DFT results

reaction SiH2Cl2* → SiH2Cl* + Cl* on Si-terminated MnP-type RhSi(011) (axes b < a < c) precovered with 8.8 Cl per nm², supercell area of 1.58 nm²
functional: optB88-vdW//rev-vdW-DF2
remark: not checked against measurements; the layer rearranges into a higher form than its reference, and a lower one may exist; an adsorbed state may be short-lived
ΔE_rxn (species adsorbed separately): 0.23 eV

Si(111), with one F on each top Si atom, etch step (*Si)3SiF + NF3(g) → (*Si)2SiF2 + *Si(NF2) (NF3 breaking the Si-Si back bond), 1.15 nm² cell
functional: rev-vdW-DF2//r2SCAN+rVV10
remark: not checked against measurements; a ligand bridges two atoms, which the equation doesn't show; other bonds change too
reaction energy referenced to the separated reactants: -0.55 eV

amorphous C96H54 (a-C:H, [H] = 36 at.%), reaction C=C + HBr → C(Br)-CH of one molecule with one C=C bond, at one 1.34 Å bond picked as typical, with the attacked C bonded to 1 H and 2 C, and the double bond's other C to 3 C at angles of 113° and 127° to the bond
functional: r2SCAN on r2SCAN+rVV10 geometries
remark: the same calculation in r2SCAN+rVV10 missed its lab check on reaction energies; the glass is a bond-switching model
overall reaction energy from the free gas molecule and guest-free glass to the product (negative if downhill): 0.91 eV

amorphous MgSiO3, reaction Mg-O + HCl → Mg-Cl + H-O of one molecule with one Mg-O bond, at one 3.71 Å bond picked for a low transition state, with the attacked Mg bonded to 5 O, and the leaving O to 2 Si and 1 Mg at angles of 66°, 116° and 143° to the bond
functional: rev-vdW-DF2 on r2SCAN+rVV10 geometries
remark: the same calculation in r2SCAN+rVV10 missed its lab check on reaction energies; a learned potential made the glass; other bonds change too; the search is unsure in glasses with a metal; the molecule falls apart with no barrier; the attacked bond doesn't fully break; counted from a lower form of the glass
overall reaction energy from the free gas molecule and guest-free glass to the product (negative if downhill): -0.65 eV